DFT results

the gas-phase oxidative addition RhCl(CO) + NH3 → RhH(NH2)Cl(CO) by transition-state theory with Eckart tunneling on PBE0-D3(BJ)//ωB97X-D3(BJ) (remark: the same calculation in ωB97M-V missed its lab check on rates; needs a change of spin, so may be far slower; may be far slower at low pressure) → singlet-channel log₁₀[k∞(100 °C)/(cm³ molecule⁻¹ s⁻¹)] -17.0, singlet-channel log₁₀[k∞(200 °C)/(cm³ molecule⁻¹ s⁻¹)] -16.1, singlet-channel log₁₀[k∞(300 °C)/(cm³ molecule⁻¹ s⁻¹)] -15.5, singlet-channel log₁₀[k∞(400 °C)/(cm³ molecule⁻¹ s⁻¹)] -15.0
beta-Ga2O3, Ga-site vacancy, charge +1, spin 1, on the Ga site with 4 O at a mean 1.84 Å, about C1 symmetry, nucleus: O with 1 O at 1.31 Å and 1 Ga at 1.99 Å, 5.6 Å from the atom with the most spin by r2SCAN on HSE06 geometries (remark: a lower, rearranged state exists; the state is in doubt) → CQ(¹⁷O) -13.7 MHz, Voronoi spin population of the atom 0.388 electrons
the reaction SiCl2CH3* → CH3* + SiCl2* on Mo(110) by harmonic transition-state theory on RPBE//rev-vdW-DF2 (remark: the barrier may be far too high, as the path may not begin at the reactant's lowest pose; further bonds break past the saddle) → decadic logarithm of the forward rate coefficient in s⁻¹ at 200 °C -16.0, decadic logarithm of the forward rate coefficient in s⁻¹ at 300 °C -11.0, decadic logarithm of the forward rate coefficient in s⁻¹ at 400 °C -7.5, log10 of the reverse rate constant in s⁻¹ at 300 °C, per site at unit coverages -8.7
gas-phase reaction Rh(allyl)(chd) → Rh(chd) + allyl, chd: 1,3-cyclohexadiene by a collision-limit estimate on CCSD(T)//PBE0-D3(BJ) (remark: not checked against measurements; a structure keeps a stray imaginary mode; the program warned about an electronic state) → upper-bound log10 k(p→∞) at 200 °C, with k in s⁻¹ -19.9, upper-bound log10 k(p→∞) at 300 °C, with k in s⁻¹ -12.9, upper-bound log10 k(p→∞) at 400 °C, with k in s⁻¹ -8.0
hexagonal GaN, In incorporated on the Ga sublattice neighboring a N-site vacancy, total spin moment of 0 μB in the +1 charge state and 1 μB in the 0 charge state by DD-r2SCAN + one-dimensional multiphonon theory with HSE06 coupling (remark: the carrier changes its orbital on the way; from an extrapolated curve; other routes probably dominate; such values missed their lab check badly, and real capture can be far faster) → electron-capture cross section of the +1 charge state at 300 K, direct multiphonon process 8.1e-16 cm²
AlMe2Cl adsorbed on Ru(0001), with a full layer of H in fcc hollows, undissociated, 0.99 molecules/nm² by r2SCAN+rVV10 (remark: not checked against measurements; counts from the monomer, though the vapour can be largely dimers) → E_slab+ads − E_slab − E_ads,free -0.60 eV
Mo4/MoS2 monolayer, freestanding, with 1 in 16 top S atoms vacant, unreacted on the surface by rev-vdW-DF2 (remark: the same calculation in r2SCAN+rVV10 missed its lab check; rests on an intact structure that is metastable against reacting with the surface; the flat form isn't level) → energy of the heaped or upright form less the flat-lying form -0.13 eV
3C-SiC in F-43m, cubic, Ga incorporated on the C sublattice by r2SCAN with HSE06 band edges (remark: a charge may not be stable; this method missed its lab check) → upper limit of the stable charge-state range 3 e
surface-hydroxylated m-HfO2(-111) (2.3 OH_t and 2.3 OH_br per nm²), N atom (bonded to 2 C and Si; one of 2 alike) of intact adsorbed SiH(NMe2)3, surface coverage 0.76 nm⁻² by r2SCAN ΔSCF on r2SCAN+rVV10 geometries (remark: not checked against measurements) → N 1s core-electron binding energy shift (ΔCEBE) from N attached to 2 C and one Si in gaseous (Me2N)3SiH 0.06 eV, ΔBE_initial(N 1s) vs. N bonded to 2 C and Si in SiH(NMe2)3(g) 1.00 eV, final-state (screening) part of the N 1s shift (relative to N bonded to 2 C and Si in gaseous SiH(NMe2)3) -0.94 eV
gaseous RuCl2(CO)4, name: tetracarbonyldichlororuthenium by ωB97M-V//ωB97X-D3(BJ) → proportion of Cl 3p character in the vertically ionised molecular orbital 62 %, proportion of Ru 4d character in the vertically ionised molecular orbital 33 %, rms radius of the hole orbital for vertical ionization 2.0 angstrom
CCH2CH2CCCHCHC(ads) → CCH2CH2C(ads) + CCHCHC(ads) on O-covered Ir(111), initial O coverage 5.8 atoms nm⁻², periodic surface cell of 1.03 square nanometres by harmonic transition-state theory on r2SCAN+rVV10//rev-vdW-DF2 (remark: the same calculation in rev-vdW-DF2 missed its lab check on clean surfaces' barriers; the barrier may be too high, as the path starts above the reactants' lowest state; the layer rearranges into a higher form than its reference, and a lower one may exist) → log10 of the reverse rate constant in s⁻¹ at 300 °C, per site at unit coverages -2.9
zinc-blende GaP, Co incorporated on the Ga sublattice, lowest-energy configuration for each charge state by r2SCAN meta-GGA (remark: not checked against measurements) → elastic dipole P at charge -1, Fermi level at the valence band maximum, with Pij = P δij (positive for expansion of the host) -2.9 eV
reaction 3 Al(CH3CH(CH2)CH3)3(g) + Ti(N(CH3)2)3Cp(g) → Al3Ti(s) + 9 CH3C(CH2)CH3(g) + 3 CH3NCH2(g) + 5/2 C2H4(g) + 7/2 H2(g) by RPBE//rev-vdW-DF2 (remark: this method missed its lab check, putting depositions too far uphill) → ZPE-uncorrected reaction energy (electronic energies only) 6.76 eV, free energy change of the reaction at 200 °C, 1 bar of each gas -4.93 eV, free energy change of the reaction at 300 °C, 1 bar of each gas -7.05 eV, free energy change of the reaction at 400 °C, 1 bar of each gas -9.17 eV
single oxygen atom on the (0001) face of titanium by DFT (PBEsol) (remark: not checked against measurements; the program warned about an electronic state) → energy of adsorption from the free atom (negative for stable adsorption) -9.410 eV
YAl3N4 in Cm, monoclinic, Ga incorporated on the Y sublattice, ordered structure, atoms exchanged with the bulk elements by HSE06 hybrid DFT (remark: a hybrid suits this metal reservoir poorly; not checked against measurements) → defect formation energy at mid-gap 0.53 eV, q minimizing the formation energy E_f(q) at EF = Eg/2 above the VBM 0.00 e, formation energy in the +2 charge state with the Fermi level at the valence band maximum 0.10 eV, formation energy in the +1 charge state with the Fermi level at the valence band maximum 0.23 eV, formation energy in the 0 charge state with the Fermi level at the valence band maximum 0.53 eV
amorphous In-Zn oxide (In:Zn = 1:2), In atom (neighbours O at 2.07, 2.08, 2.13 and 2.23 Å; nearest metal In at 2.86 Å; 4.76 Å from the defect) at an O vacancy (charge +1; the missing O was bonded to 2 In and 2 Zn; nearest metals Zn at 2.1 Å, Zn at 2.2 Å, In at 2.3 Å, In at 2.6 Å and Zn at 3.3 Å) by r2SCAN meta-GGA (remark: not checked against measurements; a learned potential made the glass; it may ionize in a larger cell; this method's Ga and In couplings were 30 to 70% too small in two measured radicals; the isotropic part lacks core polarization; this form is never the stable one in HSE06) → isotropic hyperfine parameter a for In-115 1673 MHz, A_min(¹¹⁵In) (hyperfine principal value of smallest magnitude) 1617 MHz, principal value of A(¹¹⁵In) with the second-largest magnitude 1621 MHz, largest-magnitude principal value of the ¹¹⁵In hyperfine tensor 1780 MHz
gas-phase bond cleavage in NiHI⁻ yielding NiH + I⁻ by ωB97M-V//ωB97X-D3(BJ) (remark: not checked against measurements) → E_diss at 0 K 1.92 eV
hydrogenated amorphous silicon carbonitride (a-SiCN:H, 21 at.% H, Si46N32C26H28 cell), one Kr atom, geometry: transition state, site: bottleneck of one cell, ring atoms: 6 Si, 3 C, 3 N, center to nearest atom of undisturbed glass: 1.18 Å, closest contact: Kr–H 2.02 Å by r2SCAN+rVV10 (remark: the glass is a bond-switching model) → harmonic vibrational frequency of the guest's highest mode with the glass atoms frozen 230 cm-1, 2nd highest harmonic vibrational wavenumber of the guest in the rigid glass 200 cm-1
Si(111), with one H on each top Si atom, etch step (*Si)GeH3 + HF(g) → *SiH + GeH3F(g) (HF breaking the last Ge-Si back bond), 1.15 nm² cell by rev-vdW-DF2//r2SCAN+rVV10 (remark: not checked against measurements) → adsorption energy before reaction (negative if bound) -0.15 eV, E_rxn, isolated reactants to isolated products 0.00 eV, energy of the adsorbed products relative to the separated reactants, before desorption -0.12 eV, energy change on desorption of the gaseous product 0.12 eV
non-crystalline In–Ga–Zn oxide with [In]:[Ga]:[Zn] = 3:2:1, In atom (bonded to 6 O at 2.08 to 2.42 Å), quenched structure 1, no defects by r2SCAN with semicore states (remark: such values missed their lab check, which had only other elements; a learned potential made the glass) → quadrupole coupling constant C_Q of ¹¹⁵In -174 MHz
W3Ni2N in P4_132, cubic, after r2SCAN structural relaxation by r2SCAN + SOC → ρ₀λ figure of merit in the constant-mean-free-path approximation 43.0 ×10⁻¹⁶ Ω m²
SiO2(101) (α-cristobalite, 4.9 Cl/nm²), etch step (*O)3SiCl + HF(g) + HF(g) → (*O)3SiF + HCl(g) + HF(g) (HF replacing Cl, with a second HF as the proton's relay), lateral cell size: 1.63 nm² by rev-vdW-DF2//r2SCAN+rVV10 (remark: r2SCAN+rVV10 missed its lab check on barriers) → forward barrier from the adsorbed state 1.05 eV, barrier height relative to the separated reactants 0.50 eV, E(TS) − E(adsorbed products) 1.44 eV
clean copper (111) surface, bis(cyclopentadienyl)cobalt adsorbed on a full inhibitor layer of aniline (bound by aniline → C6H6N* + ½ H2; 5.4 per nm²), 1.48 nm² periodic slab model by transition-state theory on r2SCAN+rVV10 (remark: not checked against measurements; with estimated vibrations) → activation energy for molecular desorption from the Arrhenius equation at 250 °C 0.47 eV, log10(ν_des / s⁻¹) for desorption of the intact molecule at 250 °C 16.5, log10(k_des/s⁻¹) for molecular desorption at 150 °C 10.9, log10(k_des/s⁻¹) for molecular desorption at 250 °C 12.0, log10(k_des/s⁻¹) for molecular desorption at 350 °C 12.7
near-interface oxygen vacancy in a-SiO2/a-InGaZnO4, structural model 2, 1.2 Å into the amorphous InGaZnO4 from interface 1, total charge +2, reaction: H in the O vacancy + H on a nearby anion → the vacancy + H2 by r2SCAN meta-GGA (remark: one path at one site in one model; the reactants have a lower arrangement; not checked against measurements) → barrier for the forward reaction 0.93 eV, reaction energy (negative = exothermic) 0.76 eV